Calculated properties

With ωB97M-V//ωB97X-D3(BJ), we obtain for the gas-phase dissociative electron attachment e⁻ + CH2C≡CH → CHCCH⁻ + H (parent molecule: propargyl radical) (remark: not checked against measurements) a thermochemical threshold at 0 K of 3.05 eV. With PBE0-D3(BJ)//ωB97X-D3(BJ), we obtain for the gas-phase dissociative electron attachment e⁻ + H2S → SH + H⁻ (remark: not checked against measurements) a thermochemical threshold at 0 K of 3.17 eV. With PBE0-D3(BJ)//ωB97X-D3(BJ), we obtain for the gas-phase dissociative electron attachment e⁻ + ZnPh → Zn + Ph⁻ (remark: not checked against measurements) a thermochemical threshold at 0 K of 0.14 eV. With B2GP-PLYP-D3(BJ)//ωB97X-D3(BJ), we obtain for the reaction OsF5(g) + e⁻ → OsF4⁺(g) + F(g) + 2e⁻ (remark: not checked against measurements; a ground state's spin is unsure) a thermochemical threshold at 0 K of 14.27 eV. With B2GP-PLYP-D3(BJ)//ωB97X-D3(BJ), we obtain for the gas-phase ion-pair formation e⁻ + 4-CF3C6H4NH2 → C7H5F3N⁺ (SMILES [NH]c1ccc(C(F)(F)F)cc1) + H⁻ + e⁻ (parent molecule: 4-(trifluoromethyl)aniline) (remark: not checked against measurements) a thermochemical threshold at 0 K of 11.82 eV. With ωB97M-V//ωB97X-D3(BJ), we obtain for the gas-phase DEA reaction ZrF4(NH3) + e⁻ → ZrF3(NH3)⁻ + F (remark: not checked against measurements) a thermochemical threshold at 0 K of 6.27 eV. With PBE0-D3(BJ)//ωB97X-D3(BJ), we obtain for the reaction WClBr4(g) + e⁻ → WBr4⁺(g) + Cl(g) + 2e⁻ (remark: not checked against measurements) a thermochemical threshold at 0 K of 10.49 eV. With r2SCAN-D4//ωB97X-D3(BJ), we obtain for NH2⁻ formation from Mg(NH2)2 by gas-phase DEA with loss of neutral Mg(NH2) (remark: not checked against measurements) a thermochemical threshold at 0 K of 2.81 eV. With PBE0-D3(BJ)//ωB97X-D3(BJ), we obtain for the gas-phase dissociative electron attachment e⁻ + MnCl(CO)4 → MnCl(CO)3⁻ + CO (remark: not checked against measurements; the double hybrid and the other functionals disagree) a thermochemical threshold at 0 K of -1.11 eV. With CCSD(T)//ωB97X-D3(BJ), we obtain for the ionizing electron–SiH2(C2H4) collision in the gas phase that yields the SiH2 cation, a neutral C2H4 fragment and 2 free electrons (remark: not checked against measurements) a thermochemical threshold at 0 K of 10.96 eV. Calculations on dissociative electron capture by gaseous HOCl to give OH + Cl⁻ with r2SCAN-D4//ωB97X-D3(BJ) (remark: not checked against measurements) yield a thermochemical threshold at 0 K of -1.29 eV. With ωB97M-V//ωB97X-D3(BJ), we obtain for the gas-phase ion-pair formation e⁻ + ZrCpF3 → ZrCpF2⁺ + F⁻ + e⁻ (remark: not checked against measurements) a thermochemical threshold at 0 K of 9.87 eV.